Calculated properties

Si DB backed by three C atoms near the 4H-SiC(1-100)/SiO2 interface, 0.4 Å into the 4H-SiC from interface 2
functional: HSE06 hybrid DFT
remark: one site in one model; a nearby site is lower; a lower state of another sort isn't counted; this method failed its lab check; includes rebonding
vertical transition level for charge 0 to +1 above the VBM of 4H-SiC: 0.59 eV
E(q = +1, geometry of q = 0) − E(q = +1, relaxed geometry): 1.82 eV
ΔQ (+1/0): 5.9 amu^½ Å